Simulation summary

- amorphous indium zinc oxide with an atomic In:Zn ratio of 1:3, O atom (bonded to 1 In and 3 Zn; 3.36 Å from the defect) at an O vacancy (charge +2; the missing O was bonded to 3 In and 1 Zn; nearest metals In at 2.0 Å, In at 2.2 Å, In at 2.6 Å, Zn at 2.8 Å and Zn at 2.9 Å): HSE06 on r2SCAN geometries (remark: such values missed their lab check; a learned potential made the glass; includes a lasting rearrangement of the glass) quadrupole coupling C_Q of ¹⁷O -3.14 MHz
- amorphous In-Ga-Zn oxide (In:Ga:Zn = 1:3:2), O atom (bonded to 2 Ga; to 3 Ga without the defect; 2.14 Å from the defect) at interstitial H (charge +1; as a hydroxyl; nearest metals Ga at 2.5 Å, Zn at 2.7 Å, In at 2.8 Å, Ga at 3.4 Å and Ga at 3.4 Å): LAK on r2SCAN geometries (remark: such values missed their lab check; a learned potential made the glass; the sign means little, as η is near 1) quadrupole coupling C_Q of ¹⁷O 5.86 MHz
- amorphous InGaZnO4 (cooled at 270 K/ps), O atom (bonded to 1 In and 2 Zn; to 2 In and 1 Zn without the defect; 2.15 Å from the defect) at an O vacancy (charge +2; the missing O was bonded to 2 In and 1 Zn; nearest metals Zn at 2.0 Å, In at 2.5 Å, In at 2.6 Å, Zn at 2.8 Å and Zn at 3.0 Å): LAK on r2SCAN geometries (remark: such values missed their lab check; a learned potential made the glass; includes a lasting rearrangement of the glass) quadrupole coupling C_Q of ¹⁷O 5.79 MHz
- a-In–Ga–Zn–O with cation ratio In:Ga:Zn = 5:1:3, O atom (bonded to 3 In at 1.99 to 2.11 Å), non-defective cell, melt-quench realization 4: LAK on r2SCAN geometries (remark: such values missed their lab check; a learned potential made the glass) quadrupole coupling C_Q of ¹⁷O -3.67 MHz
- amorphous In-Ga-Zn oxide (In:Ga:Zn = 4:2:3), O atom (bonded to 3 In and 1 Ga; 3.06 Å from the defect) at an O vacancy (charge 0; the missing O was bonded to 2 In and 1 Ga; nearest metals Ga at 1.6 Å, In at 1.8 Å, In at 1.9 Å, In at 3.1 Å and Ga at 3.3 Å): DFT-r2SCAN (remark: such values missed their lab check; a learned potential made the glass) quadrupole coupling C_Q of ¹⁷O -2.99 MHz, field-gradient asymmetry η 0.29
- a-In–Ga–Zn–O with cation ratio In:Ga:Zn = 10:1:1, O atom (bonded to 3 In; 3.59 Å from the defect) at an O vacancy (charge +2; the missing O was bonded to 3 In and 1 Zn; nearest metals Zn at 2.1 Å, In at 2.2 Å, In at 2.3 Å, In at 2.3 Å and Ga at 3.4 Å): LAK on r2SCAN geometries (remark: such values missed their lab check; a learned potential made the glass) quadrupole coupling C_Q of ¹⁷O 4.47 MHz
- amorphous In-Ga oxide (In:Ga = 1:5), O atom (bonded to 3 In and 1 Ga; 3.05 Å from the defect) at interstitial H (charge -1; as H on metal; nearest metals Ga at 1.6 Å, In at 2.5 Å, Ga at 3.0 Å, Ga at 3.2 Å and Ga at 3.5 Å): DFT-r2SCAN (remark: such values missed their lab check; a learned potential made the glass; usually not the lowest form at this charge) quadrupole coupling C_Q of ¹⁷O 2.41 MHz, field-gradient asymmetry η 0.72
- amorphous gallium zinc oxide with an atomic Ga:Zn ratio of 1:2, O atom (bonded to 1 Ga and 2 Zn; 3.15 Å from the defect) at an O vacancy holding one H (charge -1; as H on metal; the missing O was bonded to 1 Ga and 3 Zn; nearest metals Zn at 1.5 Å, Zn at 1.6 Å, Zn at 1.8 Å, Zn at 2.0 Å and Zn at 3.3 Å): HSE06 on r2SCAN geometries (remark: such values missed their lab check; a learned potential made the glass; metals trap two of the electrons, and in HSE06 such forms are almost never as stable as charge +1; the sign means little, as η is near 1) quadrupole coupling C_Q of ¹⁷O -4.43 MHz
- amorphous Ga-Zn oxide (Ga:Zn = 1:1), O atom (bonded to 2 Ga and 1 Zn; 3.67 Å from the defect) at an O vacancy holding two H (charge +2; as one H on metal and a hydroxyl; the missing O was bonded to 2 Ga and 2 Zn; nearest metals Ga at 1.8 Å, Zn at 2.6 Å, Zn at 2.9 Å, Ga at 3.0 Å and Zn at 3.1 Å): DFT-r2SCAN (remark: such values missed their lab check; a learned potential made the glass) quadrupole coupling C_Q of ¹⁷O 5.39 MHz, field-gradient asymmetry η 0.45
- a-In–Ga–Zn–O with cation ratio In:Ga:Zn = 4:1:1, O atom (bonded to 1 In and 2 Ga at 1.88 to 2.30 Å), non-defective cell, melt-quench realization 1: HSE06 on r2SCAN geometries (remark: such values missed their lab check; a learned potential made the glass) quadrupole coupling C_Q of ¹⁷O 4.17 MHz
- amorphous In-Ga-Zn oxide (In:Ga:Zn = 2:1:1), O atom (bonded to 3 In and 1 Ga; 3.67 Å from the defect) at an O vacancy holding two H (charge 0; as two H on metals; the missing O was bonded to 2 In and 2 Zn; nearest metals Zn at 2.0 Å, In at 2.1 Å, In at 2.2 Å, Zn at 2.5 Å and Zn at 3.4 Å): LAK on r2SCAN geometries (remark: such values missed their lab check; a learned potential made the glass) quadrupole coupling C_Q of ¹⁷O 3.19 MHz
- amorphous gallium zinc oxide with an atomic Ga:Zn ratio of 2:1, O atom (bonded to 2 Ga and 1 Zn; 2.78 Å from the defect) at an O vacancy (charge 0; the missing O was bonded to 2 Ga and 1 Zn; nearest metals Ga at 1.5 Å, Ga at 1.7 Å, Zn at 2.2 Å, Ga at 3.2 Å and Ga at 3.3 Å): HSE06 on r2SCAN geometries (remark: such values missed their lab check; a learned potential made the glass) quadrupole coupling C_Q of ¹⁷O 4.00 MHz
- amorphous In-Ga-Zn oxide (In:Ga:Zn = 2:1:3), O atom (bonded to 2 In and 2 Zn; 3.01 Å from the defect) at an O vacancy (charge +2; the missing O was bonded to 1 In, 1 Ga and 2 Zn; nearest metals Zn at 2.1 Å, Zn at 2.2 Å, In at 2.4 Å, Ga at 2.5 Å and In at 3.0 Å): LAK on r2SCAN geometries (remark: such values missed their lab check; a learned potential made the glass) quadrupole coupling C_Q of ¹⁷O 2.67 MHz
- a-In–Ga–Zn–O with cation ratio In:Ga:Zn = 1:3:6, O atom (bonded to 1 Ga and 2 Zn; 2.73 Å from the defect) at an O vacancy holding one H (charge -1; as H on metal; the missing O was bonded to 2 Ga and 2 Zn; nearest metals Ga at 1.8 Å, Ga at 2.2 Å, Zn at 2.4 Å, Zn at 2.6 Å and Zn at 2.9 Å): LAK on r2SCAN geometries (remark: such values missed their lab check; a learned potential made the glass; metals trap two of the electrons, and in HSE06 such forms are almost never as stable as charge +1) quadrupole coupling C_Q of ¹⁷O 5.26 MHz
- a-In–Ga–Zn–O with cation ratio In:Ga:Zn = 3:1:1, O atom (bonded to 3 In and 1 Zn; 3.05 Å from the defect) at an O vacancy (charge 0; the missing O was bonded to 3 In and 1 Ga; nearest metals In at 1.7 Å, Ga at 1.7 Å, In at 2.6 Å, In at 2.8 Å and In at 3.5 Å): HSE06 on r2SCAN geometries (remark: such values missed their lab check; a learned potential made the glass) quadrupole coupling C_Q of ¹⁷O -2.31 MHz
- amorphous In-Ga-Zn oxide (In:Ga:Zn = 1:1:2), O atom (bonded to 2 In and 1 Ga; 2.86 Å from the defect) at an O vacancy (charge 0; the missing O was bonded to 1 Ga and 3 Zn; nearest metals Ga at 1.4 Å, Zn at 1.7 Å, Zn at 2.0 Å, Zn at 2.2 Å and In at 2.9 Å): DFT-r2SCAN (remark: such values missed their lab check; a learned potential made the glass) quadrupole coupling C_Q of ¹⁷O 5.13 MHz, field-gradient asymmetry η 0.55
- amorphous Ga2O3, O atom (bonded to 3 Ga; 3.39 Å from the defect) at interstitial H (charge -1; as a hydroxyl; nearest metals Ga at 2.5 Å, Ga at 2.5 Å, Ga at 2.8 Å, Ga at 3.0 Å and Ga at 3.0 Å): DFT-r2SCAN (remark: such values missed their lab check; a learned potential made the glass; metals trap two of the electrons, and in HSE06 such forms are almost never as stable as charge +1; includes a lasting rearrangement of the glass) quadrupole coupling C_Q of ¹⁷O 4.08 MHz, field-gradient asymmetry η 0.56
- a-In–Ga–Zn–O with cation ratio In:Ga:Zn = 2:2:1, O atom (bonded to 2 In, 1 Ga and 1 Zn; 3.62 Å from the defect) at interstitial H (charge -1; as a hydroxyl; nearest metals Zn at 2.5 Å, Ga at 2.5 Å, In at 2.8 Å, Zn at 2.8 Å and In at 3.0 Å): DFT-r2SCAN (remark: such values missed their lab check; a learned potential made the glass; metals trap two of the electrons, and in HSE06 such forms are almost never as stable as charge +1) quadrupole coupling C_Q of ¹⁷O 5.73 MHz, field-gradient asymmetry η 0.62
- a-In–Ga–Zn–O with cation ratio In:Ga:Zn = 1:2:1, O atom (bonded to 1 In and 3 Zn; 2.80 Å from the defect) at interstitial H (charge +1; as a hydroxyl; nearest metals Ga at 2.4 Å, Ga at 2.4 Å, Zn at 2.4 Å, Ga at 2.7 Å and Zn at 2.9 Å): DFT-r2SCAN (remark: such values missed their lab check; a learned potential made the glass) quadrupole coupling C_Q of ¹⁷O 1.36 MHz, field-gradient asymmetry η 0.19
- a-In–Ga–Zn–O with cation ratio In:Ga:Zn = 5:1:6, O atom (bonded to 2 In and 2 Zn at 2.04 to 2.28 Å), non-defective cell, melt-quench realization 3: HSE06 on r2SCAN geometries (remark: such values missed their lab check; a learned potential made the glass) quadrupole coupling C_Q of ¹⁷O -2.15 MHz
- a-In–Ga–Zn–O with cation ratio In:Ga:Zn = 2:3:1, O atom (bonded to 1 In, 1 Ga and 2 Zn at 1.88 to 2.20 Å), non-defective cell, melt-quench realization 2: HSE06 on r2SCAN geometries (remark: such values missed their lab check; a learned potential made the glass) quadrupole coupling C_Q of ¹⁷O -3.88 MHz
- amorphous gallium zinc oxide with an atomic Ga:Zn ratio of 1:5, O atom (bonded to 4 Zn at 1.96 to 2.10 Å), non-defective cell, melt-quench realization 2: DFT-r2SCAN (remark: such values missed their lab check; a learned potential made the glass) quadrupole coupling C_Q of ¹⁷O 5.17 MHz, field-gradient asymmetry η 0.37
- a-In–Ga–Zn–O with cation ratio In:Ga:Zn = 2:1:2, O atom (bonded to 1 Ga and 3 Zn; 2.88 Å from the defect) at an O vacancy holding one H (charge -1; as H on metal; the missing O was bonded to 1 In, 1 Ga and 2 Zn; nearest metals Ga at 1.5 Å, In at 1.9 Å, Zn at 2.2 Å, In at 3.0 Å and In at 3.6 Å): HSE06 on r2SCAN geometries (remark: such values missed their lab check; a learned potential made the glass; metals trap two of the electrons, and in HSE06 such forms are almost never as stable as charge +1) quadrupole coupling C_Q of ¹⁷O -2.91 MHz
- a-In–Ga–Zn–O with cation ratio In:Ga:Zn = 3:1:2, O atom (bonded to 1 In, 1 Ga and 1 Zn; 3.92 Å from the defect) at interstitial H (charge -1; as a hydroxyl; nearest metals In at 2.6 Å, In at 2.7 Å, In at 3.0 Å, In at 3.0 Å and In at 3.1 Å): HSE06 on r2SCAN geometries (remark: such values missed their lab check; a learned potential made the glass; the structure isn't a minimum in HSE06; it may ionize in a larger cell; metals trap two of the electrons, and in HSE06 such forms are almost never as stable as charge +1; includes a lasting rearrangement of the glass) quadrupole coupling C_Q of ¹⁷O 6.14 MHz
- a-In–Ga–Zn–O with cation ratio In:Ga:Zn = 1:1:4, O atom (bonded to 4 Zn; 3.55 Å from the defect) at an O vacancy (charge +2; the missing O was bonded to 2 Ga and 1 Zn; nearest metals Zn at 2.6 Å, Ga at 3.0 Å, Zn at 3.1 Å, Ga at 3.1 Å and In at 3.1 Å): HSE06 on r2SCAN geometries (remark: such values missed their lab check; a learned potential made the glass; includes a lasting rearrangement of the glass) quadrupole coupling C_Q of ¹⁷O -2.18 MHz
- amorphous indium zinc oxide with an atomic In:Zn ratio of 2:1, O atom (neighbours In at 2.11 Å (which has 6 O), In at 2.20 Å (6 O), In at 2.22 Å (6 O), In at 2.58 Å (4 O); 2.79 Å from the defect) at an O vacancy holding one H (charge +1; as H on metal; the missing O was bonded to 3 In; nearest metals In at 2.0 Å, In at 2.1 Å, In at 2.8 Å, In at 3.3 Å and In at 3.7 Å): HSE06 on r2SCAN geometries (remark: such values missed their lab check; a learned potential made the glass) quadrupole coupling C_Q of ¹⁷O -1.80 MHz, field-gradient asymmetry η 0.66
- am-In₂O₃, O atom (bonded to 4 In; 3.89 Å from the defect) at interstitial H (charge +1; as a hydroxyl; nearest metals In at 2.6 Å, In at 2.8 Å, In at 2.9 Å, In at 3.2 Å and In at 3.3 Å): HSE06 on r2SCAN geometries (remark: such values missed their lab check; a learned potential made the glass) quadrupole coupling C_Q of ¹⁷O -2.21 MHz